Relaxed structures from a DFT study of these cases:
- a Ga dangling bond (backed by three As) with Ge in place of the Ga near the interface of Al2O3 on In0.5Ga0.5As(110)
- a Ga dangling bond (backed by three As) near the interface of Al2O3 on In0.5Ga0.5As(110)

They can include metastable forms and reference structures, such as a clean host or a free molecule. Learned potentials proposed many of the starting structures, and made any amorphous part.

A periodic cell (Al60As54Ga29GeH3In24O90, charge +2), relaxed in HSE06:
261
Lattice="11.849 0 0 0 12.4576 0 0.4713 -0.3127 30.4117" pbc="T T T"
As 7.38 8.243 0.152
As 1.735 4.14 0.262
As 1.706 8.15 0.289
As 1.67 12.394 0.318
As 7.85 4.11 0.404
Ga 9.12 1.871 0.584
Ga 8.922 6.433 0.615
Ga 8.976 10.016 0.673
As 7.791 12.257 0.831
Ga 2.874 2.011 0.934
Ga 2.848 10.309 0.892
Ge 2.841 6.149 1.036
H 8.626 12.276 2.099
In 0.195 4.109 2.504
In 6.224 4.057 2.489
In 6.171 8.271 2.466
In 0.239 12.33 2.529
As 10.521 1.979 2.592
As 10.423 6.169 2.555
In 0.231 8.181 2.583
As 10.476 10.239 2.606
As 4.525 2.077 2.691
As 4.579 6.146 2.675
As 4.473 10.246 2.677
In 5.93 12.372 2.728
As 1.719 4.084 4.639
As 7.69 4.082 4.641
As 7.664 8.217 4.613
Ga 9.051 2 4.658
Ga 9.055 6.16 4.667
As 1.766 8.212 4.677
Ga 9.043 10.287 4.67
As 1.752 12.377 4.663
As 7.659 12.378 4.692
Ga 3.101 2.017 4.758
Ga 3.096 6.134 4.773
Ga 3.106 10.302 4.756
In 0.141 -0.069 6.741
As 10.392 1.996 6.726
In 0.122 4.077 6.744
In 6.091 4.062 6.747
As 10.389 6.152 6.734
In 0.121 8.227 6.742
In 6.085 8.23 6.728
As 10.396 10.313 6.719
In 6.084 -0.065 6.805
As 4.478 2.005 6.79
As 4.507 6.143 6.761
As 4.501 10.308 6.759
As 1.723 -0.069 8.808
Ga 9.029 2.007 8.828
As 1.711 4.084 8.81
As 7.665 4.076 8.821
Ga 3.074 6.159 8.809
Ga 9.025 6.156 8.832
As 1.72 8.239 8.791
As 7.671 8.233 8.795
Ga 3.089 10.314 8.805
Ga 9.023 10.319 8.8
As 7.664 -0.063 8.861
Ga 3.078 2.013 8.863
As 4.472 6.154 10.825
As 4.49 10.312 10.814
In 11.975 -0.062 10.898
In 6.037 -0.044 10.936
As 4.442 2.014 10.921
As 10.378 2.013 10.894
In 6.05 4.075 10.902
In 11.978 4.077 10.921
As 10.39 6.157 10.895
In 6.056 8.226 10.871
In 11.973 8.247 10.887
As 10.371 10.32 10.851
As 1.75 -0.093 12.945
Ga 3.105 6.17 12.881
As 1.755 8.253 12.915
Ga 3.154 10.319 12.883
Ga 8.906 10.348 12.859
As 7.582 -0.02 13.026
Ga 3.104 1.994 13.034
Ga 8.971 2.024 12.964
As 1.764 4.087 12.963
As 7.599 4.102 13.002
Ga 8.987 6.163 12.961
As 7.61 8.223 12.961
In 11.838 -0.115 14.885
As 10.454 2.051 14.944
In 11.929 8.32 14.936
As 10.263 10.29 14.859
As 4.573 10.386 14.888
In 12.03 4.106 15.041
As 4.371 6.164 14.984
As 10.423 6.171 14.985
In 5.992 8.214 15.048
In 5.98 4.086 15.102
As 4.447 1.996 15.155
In 6.218 -0.008 15.322
Ga 2.592 6.462 16.693
Ga 2.998 10.294 16.738
As 1.614 -0.092 16.91
As 7.884 3.871 16.945
Ga 8.921 10.279 16.93
Ga 2.788 2.035 17.015
Ga 8.996 6.053 16.993
As 1.347 8.482 17.142
Ga 9.516 1.823 17.229
As 7.562 8.093 17.164
As 1.475 4.257 17.323
As 7.804 -0.003 17.437
H 3.941 10.388 18.012
H 7.115 3.984 18.244
O 3.573 6.649 18.323
O 10.321 9.978 18.293
O 10.742 2.787 18.412
O 9.944 5.539 18.822
O 3.384 1.458 18.883
Al 11.278 4.393 19.021
O 10.445 0.455 19.051
O 4.972 4.071 19.127
Al 10.976 11.331 19.207
Al 2.087 0.141 19.274
Al 3.785 5.293 19.393
Al 3.851 7.858 19.569
Al 7.026 8.453 19.608
O 5.155 9.033 19.585
Al 9.723 9.104 19.729
O 8.037 9.877 19.693
O 0.787 11.176 19.722
Al 11.137 1.804 19.927
O 8.745 7.662 19.851
Al 4.011 2.689 19.972
O 6.255 11.57 20.068
O 1.083 1.362 20.246
O 2.776 4.09 20.225
Al 8.985 6.031 20.226
O 2.291 8.383 20.346
Al 4.844 10.62 20.332
O 3.192 11.292 20.254
O 5.919 2.306 20.412
Al 6.226 4.022 20.386
O 0.731 5.734 20.433
O 7.334 5.389 20.522
O 4.513 6.507 20.512
Al 1.882 10.12 20.533
Al 6.305 0.682 20.748
O 10.923 3.607 20.687
O 11.256 8.53 20.694
O 10.058 10.735 20.771
Al 8.089 11.207 20.763
Al 0.787 7.413 20.901
O 8.032 0.532 21.106
O 6.692 7.953 21.384
Al 1.661 4.634 21.479
Al 5.93 6.329 21.586
O 10.651 1.214 21.679
O 3.534 2.137 21.652
Al 1.84 1.795 21.761
O 9.819 5.941 21.842
O 5.444 4.507 21.914
Al 11.162 9.951 21.978
O 5.249 0.423 22.084
O 1.169 9.97 22.146
O 4.969 10.199 22.112
Al 8.995 1.425 22.218
Al 10.209 4.209 22.195
O 7.739 10.498 22.401
O 1.135 3.21 22.498
Al 6.445 9.26 22.535
O 8.734 3.162 22.597
O 2.615 5.444 22.724
O 0.565 7.107 22.721
O 1.4 0.521 22.943
Al 11.454 0.43 23.033
Al 4.807 1.988 22.961
Al 10.619 7.169 22.967
O 5.187 6.602 23.156
O 10.411 8.893 23.202
Al 4.757 11.621 23.238
Al 4.317 5.037 23.321
O 11.029 11.254 23.301
O 8.917 0.453 23.702
O 11.127 4.395 23.676
Al 1.943 9.671 23.701
O 2.879 8.195 23.838
O 6.443 1.999 23.87
Al 1.953 6.632 23.899
Al 7.94 11.399 23.944
O 4.258 3.42 24.022
Al 7.589 3.335 24.095
O 3.175 10.921 24.113
O 4.079 0.763 24.153
Al 0.452 3.001 24.245
O 6.131 8.739 24.172
O 6.241 11.711 24.218
O 11.168 1.57 24.342
Al 4.521 7.656 24.381
Al 2.338 0.569 24.458
O 10.104 6.703 24.587
Al 10.709 10.059 24.603
O 6.874 4.744 24.696
O 3.609 6.036 24.907
O 0.688 9.703 24.917
O 2.038 2.239 24.968
O 8.863 10.309 24.966
Al 6.038 0.746 25.221
Al 9.507 1.305 25.194
Al 11.217 5.344 25.211
O 8.813 2.939 25.336
O 0.901 6.392 25.38
Al 3.69 2.771 25.541
O 12.058 3.844 25.806
Al 6.545 8.504 25.883
Al 3.29 11.01 25.941
O 2.05 -0.188 26.021
O 7.711 0.506 25.952
O 7.505 7.001 26.071
Al 9.254 7.017 26.113
O 4.816 8.165 26.109
O 5.013 1.797 26.331
Al 6.815 5.311 26.321
O 4.876 11.396 26.342
O 10.768 10.307 26.402
Al 3.791 5.616 26.625
O 3.005 3.986 26.706
O 10.198 5.652 26.728
O 10.091 1.422 26.846
O 2.505 9.7 26.821
Al 0.654 9.935 26.762
Al 8.962 10.091 26.775
O 7.123 9.8 26.928
Al 8.965 3.036 27.135
Al 1.321 3.662 27.141
Al 1.184 6.794 27.118
O 5.359 5.465 27.164
O 9.438 8.353 27.248
O 2.897 6.955 27.445
O 7.709 4.283 27.491
Al 3.739 8.56 27.478
O 12.167 8.255 27.6
Al 7.886 0.323 27.703
Al 5.727 10.697 27.698
Al 1.756 0.348 27.755
O 0.947 2.014 27.824
O 0.755 5.231 27.928
O 0.515 11.478 27.949
O 9.054 11.464 27.965
Al 4.947 1.192 28.065
Al 11.079 1.864 28.2
O 6.259 -0.148 28.291
O 3.357 0.601 28.275
O 8.047 1.962 28.271
O 10.384 3.503 28.301
Al 10.861 5.195 28.297
O 4.725 9.528 28.511
Al 10.646 8.234 28.567
Al 10.719 11.474 28.713
Al 6.951 3.276 28.842
O 5.428 2.537 29.038
O 10.52 6.585 29.322
O 10.591 9.799 29.443
O 10.709 0.706 29.463

A periodic cell (Al60As54Ga29GeH3In24O90, charge +1, net moment 1 μB), relaxed in HSE06:
261
Lattice="11.849 0 0 0 12.4576 0 0.4713 -0.3127 30.4117" pbc="T T T"
As 1.699 4.129 0.208
As 1.676 8.194 0.237
As 7.375 8.248 0.167
As 1.651 12.417 0.318
As 7.837 4.125 0.42
Ga 9.101 1.887 0.618
Ge 3.101 6.168 0.624
Ga 8.919 6.442 0.64
Ga 8.964 10.02 0.7
As 7.772 12.267 0.826
Ga 2.82 2.054 0.906
Ga 2.796 10.305 0.859
H 8.6 12.282 2.098
In 0.233 4.12 2.428
In 6.173 4.118 2.493
In 0.275 8.198 2.502
In 6.121 8.232 2.466
In 0.202 12.345 2.514
As 10.512 2.01 2.61
As 4.503 6.155 2.638
As 10.449 6.183 2.552
As 4.451 10.248 2.639
As 10.472 10.234 2.622
As 4.501 2.098 2.657
In 5.893 12.385 2.71
Ga 9.03 2.007 4.647
As 1.712 4.097 4.609
As 7.681 4.095 4.626
Ga 9.057 6.171 4.644
As 1.758 8.215 4.647
As 7.653 8.225 4.597
As 1.746 12.385 4.64
Ga 3.091 2.032 4.726
Ga 3.11 6.142 4.722
Ga 3.096 10.303 4.722
Ga 9.024 10.298 4.658
As 7.634 12.387 4.677
In 0.138 -0.063 6.714
As 10.386 2.003 6.716
In 0.123 4.083 6.705
In 6.084 4.078 6.726
As 4.49 6.149 6.747
As 10.387 6.16 6.723
In 0.122 8.236 6.704
In 6.077 8.229 6.707
As 4.492 10.311 6.739
As 10.389 10.32 6.709
In 6.07 -0.058 6.788
As 4.47 2.015 6.771
As 1.72 -0.064 8.792
As 7.659 -0.058 8.847
Ga 3.075 2.021 8.84
Ga 9.029 2.012 8.811
As 1.705 4.09 8.791
As 7.661 4.082 8.807
Ga 3.075 6.164 8.79
Ga 9.024 6.161 8.813
As 1.713 8.243 8.772
As 7.666 8.238 8.782
Ga 3.087 10.316 8.782
Ga 9.022 10.323 8.785
As 4.467 6.158 10.818
As 4.487 10.316 10.802
As 10.37 10.324 10.843
In 11.977 -0.06 10.881
In 6.038 -0.041 10.919
As 4.44 2.018 10.909
As 10.378 2.016 10.886
In 6.05 4.081 10.885
In 11.981 4.081 10.9
As 10.389 6.161 10.886
In 6.057 8.229 10.856
In 11.975 8.251 10.867
As 1.75 -0.092 12.937
Ga 3.108 6.172 12.873
As 1.755 8.255 12.905
Ga 3.157 10.32 12.872
Ga 8.911 10.35 12.852
As 7.583 -0.018 13.016
Ga 3.108 1.996 13.021
Ga 8.976 2.026 12.951
As 1.764 4.089 12.953
As 7.601 4.104 12.991
Ga 8.992 6.166 12.951
As 7.61 8.225 12.954
In 11.845 -0.113 14.88
As 10.456 2.053 14.94
In 11.936 8.321 14.93
As 10.267 10.291 14.857
As 4.577 10.387 14.883
In 12.036 4.106 15.033
As 4.373 6.164 14.982
As 10.427 6.171 14.983
In 5.998 8.214 15.043
In 5.984 4.085 15.088
As 4.449 1.995 15.15
In 6.226 -0.007 15.313
Ga 2.598 6.455 16.693
Ga 3.005 10.293 16.736
As 1.617 -0.093 16.914
As 7.884 3.875 16.942
Ga 8.928 10.28 16.931
Ga 2.793 2.033 17.017
Ga 9.004 6.054 16.993
As 1.354 8.479 17.139
Ga 9.515 1.834 17.223
As 7.568 8.092 17.165
As 1.476 4.252 17.322
As 7.81 0.001 17.435
H 3.947 10.386 18.011
H 7.112 3.991 18.238
O 3.576 6.641 18.327
O 10.326 9.976 18.295
O 10.746 2.783 18.42
O 9.948 5.535 18.83
O 3.387 1.455 18.891
Al 11.281 4.389 19.031
O 10.448 0.449 19.066
O 4.976 4.065 19.136
Al 10.982 11.326 19.213
Al 2.091 0.14 19.28
Al 3.788 5.287 19.401
Al 3.857 7.852 19.57
Al 7.033 8.447 19.612
O 5.16 9.029 19.582
Al 9.731 9.099 19.732
O 8.042 9.873 19.691
O 0.792 11.171 19.727
Al 11.139 1.799 19.937
O 8.752 7.658 19.861
Al 4.013 2.683 19.983
O 6.26 11.567 20.069
O 2.778 4.085 20.23
Al 8.991 6.025 20.236
O 1.087 1.359 20.255
O 2.297 8.376 20.347
Al 4.85 10.614 20.332
O 3.196 11.285 20.253
O 5.924 2.3 20.417
Al 6.23 4.016 20.395
O 0.734 5.727 20.435
O 7.339 5.383 20.527
O 4.519 6.503 20.514
Al 1.887 10.113 20.537
O 10.922 3.603 20.697
O 11.27 8.528 20.687
Al 6.309 0.675 20.757
O 10.063 10.725 20.773
Al 8.095 11.2 20.766
Al 0.793 7.406 20.907
O 8.035 0.525 21.113
O 6.694 7.948 21.387
Al 1.663 4.628 21.487
Al 5.932 6.324 21.594
O 10.655 1.21 21.689
O 3.535 2.136 21.663
Al 1.841 1.791 21.775
O 5.444 4.505 21.918
O 9.824 5.933 21.853
Al 11.172 9.944 21.979
O 5.24 0.414 22.081
O 4.972 10.189 22.108
Al 8.999 1.417 22.228
Al 10.211 4.199 22.211
O 1.18 9.962 22.151
O 7.746 10.488 22.399
O 1.132 3.207 22.506
Al 6.448 9.255 22.541
O 8.735 3.153 22.605
O 2.619 5.439 22.728
O 0.569 7.096 22.723
Al 11.455 0.426 23.046
O 1.402 0.514 22.952
Al 4.809 1.975 22.978
Al 10.625 7.157 22.982
O 5.189 6.597 23.162
O 10.417 8.883 23.197
Al 4.755 11.61 23.238
Al 4.32 5.031 23.331
O 11.034 11.246 23.298
O 8.927 0.444 23.709
O 11.127 4.388 23.695
Al 1.952 9.665 23.711
O 2.884 8.187 23.836
O 6.441 1.978 23.881
Al 1.958 6.625 23.909
Al 7.945 11.391 23.947
O 4.263 3.415 24.031
Al 7.584 3.315 24.107
O 3.188 10.907 24.123
O 4.08 0.746 24.157
O 6.134 8.732 24.175
O 6.246 11.696 24.202
Al 0.456 2.996 24.268
O 11.171 1.564 24.356
Al 4.524 7.652 24.39
Al 2.337 0.568 24.47
O 10.111 6.702 24.601
Al 10.713 10.048 24.601
O 6.882 4.738 24.69
O 3.608 6.03 24.911
O 0.691 9.694 24.916
O 2.046 2.238 24.963
O 8.865 10.294 24.96
Al 6.014 0.702 25.247
Al 9.502 1.293 25.21
Al 11.225 5.339 25.233
O 8.812 2.928 25.343
O 0.903 6.393 25.386
Al 3.689 2.777 25.556
O 12.074 3.843 25.827
Al 6.548 8.503 25.89
O 2.049 -0.192 26.03
O 7.711 0.486 25.954
Al 3.307 11.023 25.955
O 7.511 7.001 26.071
Al 9.261 7.02 26.13
O 4.817 8.17 26.113
O 5.01 1.8 26.333
Al 6.824 5.309 26.315
O 4.904 11.439 26.321
O 10.77 10.31 26.387
Al 3.787 5.614 26.634
O 3 3.987 26.719
O 10.198 5.648 26.74
O 2.514 9.709 26.82
Al 0.654 9.942 26.765
Al 8.972 10.095 26.775
O 10.087 1.419 26.859
O 7.129 9.808 26.92
Al 8.972 3.041 27.143
O 5.362 5.463 27.144
Al 1.182 6.805 27.129
Al 1.321 3.665 27.189
O 9.442 8.359 27.258
O 2.898 6.96 27.438
O 7.717 4.291 27.49
Al 3.737 8.565 27.492
O 12.16 8.266 27.589
Al 7.902 0.33 27.711
Al 5.742 10.716 27.687
Al 1.757 0.335 27.786
O 0.944 1.997 27.821
O 0.75 5.248 27.935
O 0.507 11.469 27.952
O 9.064 11.464 27.967
Al 4.953 1.201 28.073
Al 11.08 1.858 28.217
O 6.271 -0.137 28.292
O 3.374 0.576 28.259
O 8.047 1.972 28.271
O 10.393 3.504 28.303
Al 10.858 5.2 28.317
O 4.734 9.554 28.487
Al 10.652 8.242 28.585
Al 10.72 11.476 28.745
Al 6.956 3.29 28.852
O 5.432 2.552 29.03
O 10.518 6.594 29.329
O 10.703 0.706 29.477
O 10.587 9.803 29.459

A periodic cell (Al60As54Ga29GeH3In24O90), relaxed in HSE06:
261
Lattice="11.849 0 0 0 12.4576 0 0.4713 -0.3127 30.4117" pbc="T T T"
As 1.702 4.161 0.156
As 1.687 8.185 0.2
As 7.365 8.258 0.185
Ge 3.362 6.182 0.251
As 1.64 12.438 0.308
As 7.816 4.137 0.436
Ga 9.078 1.903 0.651
Ga 8.904 6.451 0.663
Ga 8.952 10.021 0.727
Ga 2.74 10.29 0.822
As 7.754 12.276 0.828
Ga 2.77 2.099 0.875
H 8.578 12.288 2.103
In 0.254 4.137 2.352
In 0.303 8.209 2.431
In 6.119 4.171 2.502
In 6.065 8.203 2.471
In 0.175 12.361 2.49
As 10.506 2.04 2.624
As 4.475 2.114 2.628
As 4.424 6.163 2.554
As 10.458 6.198 2.552
As 10.472 10.234 2.635
As 4.423 10.257 2.607
In 5.857 12.396 2.698
Ga 9.014 2.018 4.64
As 1.704 4.115 4.577
As 7.67 4.108 4.614
Ga 9.051 6.185 4.629
As 1.749 8.222 4.62
As 7.641 8.237 4.583
Ga 9.008 10.311 4.648
As 1.736 12.397 4.618
Ga 3.078 2.051 4.697
Ga 3.129 6.155 4.66
Ga 3.084 10.309 4.69
As 7.614 12.4 4.665
In 0.134 -0.051 6.69
As 10.38 2.016 6.711
In 0.125 4.095 6.67
In 6.076 4.095 6.708
As 4.475 6.16 6.727
As 10.385 6.171 6.715
In 0.123 8.248 6.671
In 6.069 8.235 6.688
As 4.481 10.32 6.721
As 10.383 10.331 6.702
In 6.058 -0.046 6.773
As 4.461 2.03 6.755
As 1.717 -0.054 8.778
As 7.655 -0.047 8.837
Ga 3.074 2.033 8.821
Ga 9.028 2.023 8.8
As 1.7 4.101 8.774
As 7.657 4.092 8.799
Ga 3.076 6.175 8.769
Ga 9.024 6.172 8.8
As 7.662 8.248 8.772
As 1.708 8.253 8.756
Ga 3.086 10.325 8.763
Ga 9.02 10.334 8.773
As 4.465 6.167 10.811
In 6.058 8.237 10.845
As 4.486 10.325 10.793
As 10.369 10.333 10.839
In 11.98 -0.051 10.867
In 6.04 -0.032 10.908
As 4.44 2.028 10.902
As 10.379 2.026 10.883
In 6.051 4.091 10.875
In 11.985 4.09 10.885
As 10.389 6.17 10.882
In 11.978 8.26 10.851
Ga 8.916 10.357 12.848
As 1.753 -0.085 12.932
Ga 8.982 2.032 12.949
As 1.764 4.096 12.949
Ga 3.113 6.178 12.866
Ga 8.998 6.173 12.947
As 1.756 8.262 12.899
Ga 3.162 10.327 12.862
As 7.585 -0.01 13.013
Ga 3.112 2.004 13.014
As 7.605 4.111 12.988
As 7.613 8.232 12.951
In 11.853 -0.108 14.879
As 10.46 2.057 14.948
In 11.946 8.327 14.928
As 10.271 10.295 14.859
As 4.583 10.394 14.877
In 12.042 4.11 15.033
As 4.379 6.168 14.98
As 10.433 6.178 14.988
In 6.005 8.218 15.04
In 5.992 4.088 15.085
As 4.453 1.999 15.153
In 6.236 -0.002 15.31
Ga 2.609 6.454 16.695
Ga 3.02 10.301 16.736
As 1.621 -0.092 16.922
As 7.891 3.876 16.95
Ga 8.933 10.282 16.933
Ga 2.8 2.033 17.024
Ga 9.011 6.054 17
As 1.371 8.484 17.138
Ga 9.531 1.836 17.237
As 7.571 8.091 17.171
As 1.481 4.254 17.326
As 7.817 0.004 17.44
H 3.97 10.402 18.005
H 7.115 3.993 18.243
O 3.58 6.632 18.334
O 10.329 9.975 18.3
O 10.759 2.787 18.439
O 9.954 5.531 18.847
O 3.39 1.45 18.904
O 10.456 0.45 19.074
O 4.977 4.056 19.148
Al 11.296 4.396 19.059
Al 10.983 11.324 19.222
Al 2.094 0.135 19.291
Al 3.789 5.279 19.409
Al 3.858 7.844 19.577
Al 7.036 8.439 19.621
O 5.16 9.021 19.586
Al 9.734 9.094 19.735
O 8.044 9.866 19.695
O 0.794 11.166 19.736
O 8.756 7.651 19.876
Al 11.146 1.797 19.954
Al 4.014 2.676 20
O 6.263 11.56 20.076
O 2.777 4.079 20.239
O 1.093 1.353 20.271
Al 8.994 6.018 20.253
Al 4.852 10.607 20.337
O 3.197 11.273 20.255
O 5.929 2.292 20.429
Al 6.231 4.009 20.409
O 0.725 5.71 20.435
O 2.296 8.363 20.351
O 7.342 5.375 20.539
O 4.519 6.496 20.522
Al 1.887 10.101 20.543
O 10.925 3.596 20.718
O 11.28 8.526 20.681
Al 6.309 0.667 20.771
O 10.065 10.718 20.777
Al 8.094 11.19 20.774
Al 0.791 7.393 20.912
O 8.036 0.515 21.125
O 6.692 7.94 21.395
Al 1.66 4.615 21.498
Al 5.929 6.317 21.607
O 10.66 1.199 21.701
O 3.535 2.135 21.68
Al 1.842 1.783 21.796
O 5.44 4.5 21.926
O 9.826 5.921 21.87
Al 11.178 9.934 21.983
O 5.229 0.404 22.084
O 4.971 10.178 22.111
Al 9.003 1.404 22.241
Al 10.213 4.187 22.236
O 1.186 9.951 22.158
O 7.749 10.476 22.404
O 1.128 3.2 22.521
O 8.737 3.137 22.615
Al 6.448 9.248 22.551
O 2.618 5.431 22.731
O 0.569 7.08 22.724
O 1.403 0.501 22.966
Al 4.809 1.962 22.999
Al 10.629 7.142 23.003
Al 11.456 0.416 23.064
O 5.187 6.589 23.174
O 10.42 8.87 23.193
Al 4.75 11.598 23.244
Al 4.317 5.023 23.344
O 11.036 11.233 23.299
O 8.935 0.43 23.718
O 11.127 4.376 23.722
Al 1.957 9.657 23.724
O 2.884 8.176 23.838
O 6.44 1.958 23.89
Al 1.959 6.614 23.922
O 4.267 3.408 24.046
Al 7.948 11.381 23.956
Al 7.583 3.293 24.118
O 3.195 10.893 24.138
O 4.08 0.728 24.165
O 6.131 8.724 24.182
O 6.249 11.682 24.193
Al 0.46 2.987 24.3
O 11.173 1.553 24.374
Al 4.521 7.644 24.404
Al 2.336 0.559 24.489
O 10.118 6.697 24.621
Al 10.713 10.034 24.602
O 6.903 4.736 24.675
O 3.598 6.02 24.915
O 0.69 9.681 24.918
O 2.054 2.232 24.962
O 8.863 10.274 24.958
Al 9.498 1.277 25.229
Al 5.996 0.662 25.272
Al 11.231 5.329 25.262
O 8.811 2.912 25.353
O 0.902 6.391 25.394
Al 3.686 2.78 25.577
O 12.089 3.836 25.857
Al 6.548 8.496 25.899
O 2.046 -0.2 26.044
O 7.712 0.464 25.957
Al 3.316 11.031 25.977
O 7.517 6.999 26.072
O 4.816 8.168 26.122
Al 9.267 7.018 26.151
O 5.009 1.798 26.338
Al 6.836 5.302 26.302
O 4.925 11.462 26.305
O 10.768 10.309 26.376
Al 3.778 5.608 26.644
O 2.991 3.983 26.736
O 10.193 5.638 26.756
O 2.517 9.71 26.823
Al 0.65 9.943 26.771
Al 8.979 10.091 26.781
O 10.079 1.41 26.877
O 7.132 9.809 26.916
O 5.364 5.446 27.104
Al 1.177 6.812 27.141
Al 8.976 3.041 27.156
Al 1.32 3.663 27.252
O 9.445 8.36 27.273
O 2.894 6.961 27.429
O 7.721 4.295 27.489
Al 3.732 8.564 27.509
O 12.148 8.271 27.584
Al 7.917 0.333 27.72
Al 5.754 10.726 27.682
Al 1.756 0.315 27.829
O 0.94 1.973 27.824
O 0.739 5.264 27.946
O 0.495 11.453 27.958
O 9.069 11.459 27.971
Al 4.959 1.201 28.081
O 3.393 0.543 28.242
Al 11.08 1.848 28.237
O 6.281 -0.133 28.292
O 8.039 1.978 28.273
O 10.398 3.498 28.31
Al 10.853 5.2 28.342
O 4.739 9.573 28.471
Al 10.657 8.245 28.61
Al 10.717 11.473 28.776
Al 6.952 3.304 28.861
O 5.431 2.558 29.024
O 10.509 6.597 29.34
O 10.694 0.699 29.493
O 10.577 9.803 29.477
